crystal	method	energy difference ΔE with respect to the starting configuration [eV]
Si: silicon with 3 P added and 4 Si removed, in charge state +1, structure f8a05c	PBEsol	0.17